According to vdW-DF-C09, Pd₆Ni₂AgSn₃ (C2/m, monoclinic) (remark: doubtful: it includes the strain energy of another functional's geometry) has a formation energy from the elements of -0.34 eV per atom.